Computed values

compound & case & functional & remark & result \\
\hline
Si_Co substitution at the CSL Σ5 (310)[001] symmetric tilt boundary in CaF2-structured CoSi$_{2}$ & one antisite atom per 0.89 nm² & RPBE & not checked against measurements & minimum segregation energy over all sites, relative to a substitutional site in bulk CoSi$_{2}$ (negative if bound) -1.03 eV \\
Si substituting for Co at the coincidence interface of Si-terminated CoSi2(111) with Ti(0001) & substituting on the most open Co site, one antisite atom per 0.86 nm², matched at 7:12 surface cells, rotated by 10.9°, Ti strained by -2.2% and -2.2% & DFT-r2SCAN & not checked against measurements; an idealized interface, with no sites tried inside the Ti; the partner has distorted; the host has moments that may be an artifact; the interface was relaxed in a higher electronic state & E$_{seg}$ relative to a substitutional site in bulk CoSi$_{2}$ (negative if bound) -0.16 eV \\
B incorporated on the Si sublattice where Si-terminated CoSi$_{2}$(111) meets N-terminated WC-type TaN(0001) in a coincidence lattice & most compressed Si site, solute density 1/0.86 nm⁻², coincidence cell 7:12, twist 10.9°, ε(TaN) = -2.2%, -2.2% & DFT-r2SCAN & not checked against measurements; an idealized interface, with no sites tried inside the TaN; a lower structure may exist; the clean interface may be only metastable; the solute relaxes over 1 Å off that site & E$_{seg}$ relative to a substitutional site in bulk CoSi$_{2}$ (negative if bound) -1.17 eV \\
Si substituting for Co at the coincidence interface of Si-terminated CoSi2(111) with bcc Ta(110) & one antisite atom per 1.22 nm², matched at 5:8 surface cells, rotated by 24.7°, Ta strained by 0.5% and -1.5% & DFT-PBEsol & not checked against measurements; an idealized interface, with no sites tried inside the Ta & minimum segregation energy over all sites, relative to a substitutional site in bulk CoSi$_{2}$ (negative if bound) -0.29 eV \\
Sb substituting for Si at the coincidence interface of Si-terminated CoSi2(111) with Si-terminated 3C-SiC(111) & substituting for Si 2.3 Å from the interface plane, one solute atom per 1.10 nm², matched at 9:13 surface cells, rotated by 13.9°, SiC strained by 1.5% and 1.5% & DFT-r2SCAN & not checked against measurements; an idealized interface, with no sites tried inside the SiC & E$_{seg}$ relative to a substitutional site in bulk CoSi$_{2}$ (negative if bound) -0.18 eV \\
Cl substituting for Si at the coincidence interface of Si-terminated CoSi2(111) with N-terminated wurtzite AlN(000-1) & interfacial solute density of one atom per 1.10 nm², 9:13 surface cells in coincidence at 13.9°, AlN side strained by 0.7% and 0.7% & RPBE & not checked against measurements; an idealized interface, with no sites tried inside the AlN & minimum segregation energy over all sites, relative to a substitutional site in bulk CoSi$_{2}$ (negative if bound) -1.79 eV \\
S substituting for Co at the coincidence interface of Si-terminated CoSi2(111) with β-Si3N4(0001) & interfacial solute density of one atom per 0.49 nm², 4:1 surface cells in coincidence at 0°, Si$_{3}$N$_{4}$ side strained by -1.2% and -1.2% & DFT-r2SCAN & not checked against measurements; an idealized interface, with no sites tried inside the Si3N4 & minimum segregation energy over all sites, relative to a substitutional site in bulk CoSi$_{2}$ (negative if bound) -0.79 eV \\
substitution of Si by As at the coincidence interface formed by the Si-terminated (111) surface of CoSi$_{2}$ and the (0001) surface of Ru & replacing silicon 2.5 Å away from the interface, one solute atom every 0.86 nm², ruthenium strained 2% and 2% to fit a 7:13 ratio of surface cells at 5.2° rotation & DFT-r2SCAN & not checked against measurements; an idealized interface, with no sites tried inside the Ru & E$_{seg}$ relative to a substitutional site in bulk CoSi$_{2}$ (negative if bound) 0.19 eV \\
As substituting for Si at the coincidence interface of Si-terminated CoSi2(111) with two sheets of graphene & solute coverage of one atom per 1.10 nm², surface unit cells matched 3:7, relative rotation 10.9°, 0.1% and 0.1% strain on graphene & rev-vdW-DF2 & not checked against measurements; an idealized interface, with no sites tried inside the graphene & minimum segregation energy over all sites, relative to a substitutional site in bulk CoSi$_{2}$ (negative if bound) -1.30 eV \\